DFT results

Task: estimate the r2SCAN result for In-site Al in zinc indium gallium oxide ZnInGaO₄ (No. 160) (ordered structure, neutral charge state).
Answer: shortest Al–O distance around Al (×3) 1.98 Å, radial force constant kr between Al and each of its 3 nearest O neighbours 1.5 eV/Å², d(Al–O) for the 4th–6th nearest O atoms 2.00 Å and Al–O stretching force constant for the 4th to 6th nearest O atoms 0.7 eV/Å²

Q: What does r2SCAN give for In-site Al in bixbyite In₂O₃ (No. 206) (In site with S₆ symmetry, charge state +2)?
A: The 4th shortest Al–O interatomic distance is 1.99 Å, the bond-stretching force constant k between Al and its 4th closest O atom is 0.7 eV/Å², the 5th shortest Al–O interatomic distance is 2.03 Å, the bond-stretching force constant k between Al and its 5th closest O atom is -0.3 eV/Å², the 6th shortest Al–O interatomic distance is 2.07 Å and the bond-stretching force constant k between Al and its 6th closest O atom is 0.3 eV/Å².